## bare Cu(111), Sn atom (bonded to 4 N, and to 2 Cu of the surface) of intact adsorbed Sn(NMe2)4, coverage 0.67 per nm²
PBEsol ΔSCF on r2SCAN+rVV10 geometries results
remark: not checked against measurements; partly dissociated, with a bond stretched by over 18%; at best metastable, as a reacted form is lower
core-level Sn 3d5/2 binding-energy shift (relative to Sn bonded to 4 N in gaseous Sn(NMe2)4, after adding the adsorbate-free surface's work function): -1.41 eV

## gaseous tin dichloride (SnCl2), Sn atom (bonded to 2 Cl), in the isolated-molecule limit
all-electron r2SCAN ΔSCF on r2SCAN+rVV10 geometries results
core-level Sn 3d5/2 binding-energy shift (relative to Sn bonded to 4 C in gaseous SnMe4): 2.91 eV

## hydroxylated wurtzite ZnO(0001) with a bridging OH density of 5.6 × 10¹⁴ cm⁻², Sn atom (in Br3Sn; bonded to 3 Br, and to 2 O of the surface) of the adsorbed product of the step O-H* + SnBr4 → O-SnBr3* + HBr, at a coverage of 0.92/nm²
PBEsol ΔSCF on r2SCAN+rVV10 geometries results
remark: not checked against measurements; the slab has an unscreened polarization field; the product may have lower forms; less sure, as electrons probably drifted into a level that the hole pulls down
core-level Sn 3d5/2 binding-energy shift (relative to Sn bonded to 4 Br in gaseous SnBr4): -4.27 eV